Computed values

GeSi3O8 (space group #12), +0.5% (001) biaxial strain
functional: PET-OMat-S (machine-learned potential)
E_strain: 0.657 meV per atom
half-trace of the in-plane stress tensor (compression negative): 2.499 GPa